Calculated properties

## HfPbS$_{3}$ (Pnma, no. 62)
r2SCAN results
hole mass (along a): 0.86 m_e
hole mass (along b): 0.88 m_e
hole mass (along c): 2.5 m_e

## K3Cr(CN)6 (P21/c)
r2SCAN results
hole mass (at 3° from the normal to the ab plane): 22 m_e
hole mass (at 3° from a): 30 m_e

## KNb5O13 (Pbcm)
r2SCAN results
hole mass (along a): 1.4 m_e
hole mass (along b): 3.9 m_e

## NiO$_{9}$P$_{3}$ (P$\bar{1}$, no. 2)
r2SCAN+U results
hole mass (at 2° from the normal to the bc plane): 14 m_e
hole mass (at 6° from the normal to the ab plane): 35 m_e

## Cs3SrPu2O9 (Cm)
r2SCAN results
hole mass (along b): 12 m_e

## C18H13Cl2NO2 (P-1)
r2SCAN+rVV10 results
hole mass (at 5° from [1−10]): 5.0 m_e
hole mass (at 15° from [110]): 27 m_e

## Ba$_{2}$Nb$_{6}$O$_{21}$Te$_{2}$ (C2/m, no. 12)
r2SCAN results
hole mass (along a): 2.1 m_e
hole mass (along b): 4.3 m_e
hole mass (normal to the ab plane): 47 m_e

## Cu$_{3}$Na$_{2}$O$_{4}$ (C2/m, no. 12)
r2SCAN results
hole mass (along b): 0.74 m_e
hole mass (along c): 3.5 m_e

## InTe$_{2}$Y (C2/m, no. 12)
r2SCAN+rVV10 results
hole mass (at 11° from the normal to the bc plane): 0.22 m_e
hole mass (along b): 0.55 m_e
hole mass (at 11° from c): 1.2 m_e

## beta-AgVO3 (Cm)
r2SCAN results
hole mass (at 5° from c): 5.1 m_e
hole mass (along b): 7.2 m_e
hole mass (at 5° from the normal to the bc plane): 16 m_e

## P$_{10}$Zn$_{7}$ (Fdd2, no. 43)
r2SCAN results
hole mass (along a): 0.69 m_e
hole mass (along b): 1.5 m_e
hole mass (along c): 1.6 m_e

## InMg$_{2}$O$_{6}$Os (R3, no. 146)
r2SCAN results
hole mass (in the ab plane): 5.3 m_e
hole mass (along c): 6.8 m_e

## F$_{4}$PmRb (Pnma, no. 62)
r2SCAN results
hole mass (along b): 11 m_e
hole mass (along a): 14 m_e

## Cs2VW3O12 (R-3m)
r2SCAN+U results
hole mass (in the ab plane): 4.0 m_e
hole mass (along c): 3.0 m_e

## C4H4N4O8 (P-1)
r2SCAN+rVV10 results
hole mass (at 21° from [101]): 7.9 m_e
hole mass (at 19° from [1−1−1]): 19 m_e
hole mass (at 13° from [11−1]): 25 m_e

## Cl$_{10}$MgO$_{6}$P$_{4}$ (P$\bar{1}$, no. 2)
r2SCAN+rVV10 results
hole mass (at 17° from the normal to the bc plane): 40 m_e

## CdO$_{6}$RhSr$_{2}$ (P2$_{1}$/c, no. 14)
r2SCAN results
hole mass (at 5° from the normal to the ab plane): 5.0 m_e
hole mass (at 5° from a): 8.6 m_e
hole mass (along b): 20 m_e

## AcH(CN$_{2}$) (Cmcm, no. 63)
r2SCAN results
hole mass (along a): 0.98 m_e
hole mass (along b): 1.8 m_e
hole mass (along c): 2.3 m_e

## PbTiO3 (C2/c)
r2SCAN results
hole mass (at 3° from a): 0.92 m_e
hole mass (along b): 2.1 m_e
hole mass (at 3° from the normal to the ab plane): 2.6 m_e

## Ca$_{3}$F$_{2}$Pb (Cmcm, no. 63)
r2SCAN results
hole mass (along a): 0.65 m_e
hole mass (along c): 2.5 m_e
hole mass (along b): 11 m_e

## Na$_{2}$Se$_{3}$Sn (P2$_{1}$/c, no. 14)
r2SCAN+rVV10 results
hole mass (along c): 0.48 m_e
hole mass (along b): 1.6 m_e
hole mass (normal to the bc plane): 2.5 m_e

## ordered BeI$_{0.5}$Cl$_{1.5}$ (Cm, no. 8)
r2SCAN+rVV10 results
hole mass (at 23° from [10−1]): 5.9 m_e
hole mass (along b): 11 m_e
hole mass (at 20° from [101]): 17 m_e

## potassium hexabromoniobate(IV) (I4/mmm, no. 139)
r2SCAN+rVV10 results
hole mass (in the ab plane): 1.3 m_e

## NbO$_{9}$RbS$_{2}$ (Pnma, no. 62)
r2SCAN results
hole mass (along b): 13 m_e

## Y4TiSi2O9F6 (Cmcm)
r2SCAN results
hole mass (along c): 6.3 m_e
hole mass (along a): 11 m_e
hole mass (along b): 20 m_e

## Mg$_{2}$O$_{10}$P$_{2}$U (C2/m, no. 12)
r2SCAN results
hole mass (at 5° from c): 2.2 m_e
hole mass (along b): 4.4 m_e
hole mass (at 5° from the normal to the bc plane): 9.8 m_e

## C14H28N2O12Zn (P-1)
r2SCAN+rVV10 results
hole mass (along [1−1−1]): 2.1 m_e
hole mass (at 20° from [01−1]): 20 m_e

## HScSe (P$\bar{6}$m2, no. 187)
r2SCAN results
hole mass (in the ab plane): 0.11 m_e
hole mass (along c): 0.86 m_e

## BaMnSe$_{2}$ (P2$_{1}$/c, no. 14)
r2SCAN+rVV10 results
hole mass (at 3° from c): 0.47 m_e
hole mass (at 3° from the normal to the bc plane): 3.7 m_e
hole mass (along b): 4.2 m_e

## GeLaN$_{2}$ (C2/c, no. 15)
r2SCAN results
hole mass (at 19° from the normal to the bc plane): 1.4 m_e
hole mass (at 19° from c): 1.8 m_e
hole mass (along b): 2.6 m_e

## Cl$_{6}$InNa$_{2}$V (P1, no. 1)
r2SCAN+U+rVV10 results
hole mass (at 10° from the normal to the bc plane): 1.9 m_e
hole mass (at 16° from [01−1]): 2.6 m_e
hole mass (at 15° from b): 6.2 m_e

## Rb3NiO2 (P42/mnm)
r2SCAN+rVV10 results
hole mass (in the ab plane): 16 m_e
hole mass (along c): 21 m_e